Formula	Case	Functional	Remark	Total mass-weighted distortion ΔQ (0/-1) [amu^½ Å]	Maximum atomic displacement between charge states 0 and -1 [angstrom]
Si	B-vacancy complex, total spin moment of 1 μB in the 0 charge state and 2 μB in the -1 charge state	HISS	the spin is unsure	3.40	0.28